First-principles data

With r2SCAN+rVV10, we obtain for Bi2PoTeSe (space group R-3m) a mass density of 8.25 g/cc, a ΔE vs. competing phases of -2 meV/atom and a cohesive energy per atom of 2.86 eV atom⁻¹.
Calculations on the (102) surface of CoNi (space group Pnma) with DFT-PBEsol yield a surface energy of 2.6 J/m2.
With r2SCAN+U, we obtain for Cu5FeAl2Cr2O10 (space group C2/m) a volume of 11 Å3/atom.
With r2SCAN+rVV10, we obtain for Re2RuZn2P3 (space group Pm) a volume of 14 Å3/atom.
With r2SCAN+rVV10, we obtain for In2V2Te5 (space group P63/mmc) a mass density of 5.89 g/cc, a ΔE vs. competing phases of 3 meV/atom and a cohesive energy per atom of 3.59 eV atom⁻¹.
Calculations on NiTa2O6 (space group P42/mnm) with r2SCAN+U yield a mass density of 8.41 g/cc.
With r2SCAN+rVV10, we obtain for Mg3SbP (space group P4/nmm) a theoretical band gap E_g of 0.8 eV.
With r2SCAN+rVV10, we obtain for Ag3ScZrTe5 (space group Pm) a volume of 27 Å3/atom.
With r2SCAN+U, we obtain for YCo(BO3)2 (space group C2/c) a net magnetization of 0.0 Bohr magnetons per atom.
Calculations on Mn2PdBi2 (space group P3m1) with r2SCAN+rVV10 yield a mass density of 9.44 g/cc, a ΔE vs. competing phases of 149 meV/atom, a cohesive energy per atom of 3.38 eV atom⁻¹ and a N(E_F) of 0.32 per eV per atom.
Calculations on La2SbO5 (space group Pc) with r2SCAN+rVV10 yield a mass density of 6.88 g/cc, a ΔE vs. competing phases of 72 meV/atom and a cohesive energy per atom of 6.17 eV atom⁻¹.
With HSE06, with r2SCAN's spin-orbit correction, we obtain for SiAsS (space group P-1) a theoretical absorber band gap in the cell of 1.94 eV.
Calculations on V4Si4O13 (space group P-1) with a test of r2SCAN+U's magnetic order (no splitting calculated) (remark: not an altermagnet) yield a HSE06-calculated average altermagnetic (AM) splitting of opposite-spin bands of 0.000 eV.
Calculations on orthorhombic CrB with DFT-r2SCAN yield a rigidity modulus of 239.6 GPa and a Young's modulus of elasticity of 562 GPa.
Calculations on CoSn2O2F3 (space group Pc) with r2SCAN+U+rVV10 yield a site magnetic moment (max.) of 2.61 μB, a spontaneous magnetization of 0.00 T and an energy of the lowest non-ferromagnetic order relative to the ferromagnetic state of -7 meV per magnetic atom.
With DFT-r2SCAN, we obtain for LiNiN (space group Pmc21) a mass density of 3.46 g/cc, a ΔE vs. competing phases of 188 meV/atom and a cohesive energy per atom of 3.79 eV atom⁻¹.